DFT results

| Crystal | Space group | Functional | Bulk modulus [GPa] |
|---|---|---|---|
| L10 NiPd | P4/mmm | MEAM (force field) | 188 |
| Sn3PbS4 | Pm-3m, no. 221 | DFT (PBEsol) | 62 |
| AuGa2 | Fm-3m, no. 225 | SevenNet-l3i5 (machine-learned potential) | 69 |
| In4As2PSb | P-42m, no. 111 | r2SCAN meta-GGA | 54 |
| Fe2CoNi | P4/mmm | MEAM (force field) | 196 |
| Ta3NbN4O4 | Cm, no. 8 | DFT (PBE) | 216 |
| CaCdS2O8 | Amm2, no. 38 | DFT (PBEsol) | 74 |
| Al5InAs5P | Cm | DFT (PBE) | 66 |
| Sn3PbSeS3 | P4/mmm, no. 123 | PET-OMat-S (machine-learned potential) | 53 |
| InAlS3 | R3c | DFT (PBE) | 81 |
| Sc2ZnGeO6 | R3, no. 146 | DFT (PBE) | 109 |
| La2AlGaO6 | R-3, no. 148 | MACE-MPA-0 (machine-learned potential) | 180 |
| CaMgO4 | P2_1/c, no. 14 | DFT (PBEsol) | 114 |
| Si2GeC | I2_12_12_1, no. 24 | DFT (PBEsol) | 129 |
| Mg4AsBrCl4 | Amm2 | DFT (PBEsol) | 32 |
| Ga2Al2As3P | Fmm2 | DFT (PBE) | 68 |
| Sc5InN6 | C2/m | PET-MAD-S 1.6 (machine-learned potential) | 192 |
| Hf2TaNbC4 | C2/m, no. 12 | SevenNet-l3i5 (machine-learned potential) | 277 |
| ordered Al0.5Ga1.5O3 | Cm, no. 8 | DFT (PBE) | 164 |
| Ga4Al4N2As5P | Cm, no. 8 | GFN1-xTB (tight binding) | 64 |
| Ta4V | Fmmm, no. 69 | MACE-MPA-0 (machine-learned potential) | 195 |
| WMoGeSi3 | Amm2, no. 38 | PET-MAD-S 1.6 (machine-learned potential) | 190 |
| TaW2N3 | P-6m2 | PET-OMat-S (machine-learned potential) | 342 |
| ordered Si0.625Ge0.375 | P-43m, no. 215 | PET-OMAD-S (machine-learned potential) | 80 |
| In7P5As2 | R3m, no. 160 | PET-OMat-S (machine-learned potential) | 55 |
| Lu3AlO6 | R-3 | r2SCAN meta-GGA | 177 |
| Ca2Mg4As3N | Cm, no. 8 | PET-MAD-S 1.6 (machine-learned potential) | 50 |
| Si9C | R3m, no. 160 | PET-MAD-S 1.6 (machine-learned potential) | 99 |
| BaSeS | Cc, no. 9 | DFT (PBEsol) | 38 |
| MoPBr | P6_3mc, no. 186 | PET-MAD-S 1.6+D3(BJ) (machine-learned potential) | 54 |
| TiNb2N3 | Cmcm | DFT (PBEsol) | 325 |
| ZnCd3S4 | P-43m | Stillinger-Weber (force field) | 65 |